Simulation summary

formula  system  functional  remark  log10 of the net rate per site in s⁻¹, ignoring competing reactions (150 °C)  log10 of the net rate per site in s⁻¹, ignoring competing reactions (250 °C)  log10 of the net rate per site in s⁻¹, ignoring competing reactions (350 °C)  log10 of the net rate per site in s⁻¹, ignoring competing reactions (450 °C)
a-SiO₂ (4.1 OH/nm²)  reaction AlMe3 → AlC2H6* + CH3* (AlMe3 = trimethylaluminium), 1.45 nm² cell, gas at 10 Pa  transition-state theory on r²SCAN+rVV10  this method missed its lab check on sticking probabilities; one patch of a glass that a learned potential made; the slab has a lower form; with estimated vibrations  -19.9  -16.3  -13.9  -12.1